Calculated properties

Q: What does r²SCAN give for CoTi5 (P63/mmc)?
A: The lattice constant a is 5.502 Å and the lattice constant c is 7.284 Å.

Task: estimate the PET-MAD-S 1.6 (machine-learned potential) result for monoclinic C5V6 (C2/m).
Answer: energy of formation -0.70 eV per atom

Q: What does SG4 give for a neutral niobium vacancy in NbZr2 (P4/nmm) (24-atom supercell, Nb-rich conditions) (remark: doubtful: it includes the strain energy of another functional's geometry)?
A: The defect formation energy is 2.38 eV.

Q: What does r²SCAN give for a neutral carbon vacancy in AlCTa2 (R3m) (28-atom cell, μ_i = μ_i(pure element))?
A: The defect formation energy is 2.34 eV.

Q: What does HSE06 give for a Fe3Mn2Ni2Pd3(110) slab (P4mm) (5.7 Å thick) (remark: not the ground state)?
A: The theoretical band gap is 0.00 eV.

Task: estimate the HSEsol result for the (110) surface of Ta2NbWC4 (P4mm) (11.1 Å film) (remark: doubtful: it includes the strain energy of another functional's geometry).
Answer: surface energy 1.74 J/m²

Task: estimate the r2SCAN+D3(BJ) result for a nitrogen dopant on an oxygen site (next to 4 Mg and 2 Zn) in MgO2Zn (P2/m) (substituted fraction x = 1/16).
Answer: substitution energy 5.48 eV

Q: What does r2SCAN+D3(BJ) give for Cu2Se4V (P-42m)?
A: The volume is 22.9 Å³ per atom.

Q: What does PBEsol give for CoNi4Pt3 (C2) (remark: doubtful: it relaxed to a cell whose proportions differ from the given one's by over 8%)?
A: The volume is 12.3 Å³ per atom.

Task: estimate the rev-vdW-DF2 result for a neutral silicon-on-germanium antisite defect (14-fold site) in Ge3Si3Ta2W (C2) (27-atom cell, μ_i = μ_i(pure element)) (remark: doubtful: it includes the strain energy of another functional's geometry).
Answer: defect formation energy -0.65 eV

Q: What does r²SCAN give for Zn substituting for Al (site 6 of 6) in Al6N2P3As (Cm) (1 in 18)?
A: The lattice constant a is 13.67 Å, the lattice constant b is 3.553 Å, the lattice constant c is 8.565 Å, the mean distance from the doped site to its nearest neighbour is 2.044 Å and the change in volume per atom is -0.387 %.

Task: estimate the PBEsol result for an Al4CrHf(001) slab (Pmma) (6.6 Å thick).
Answer: density of states within about 0.2 eV of the Fermi level 0.567 states/eV per atom and largest spin moment on one atom 2.368 μB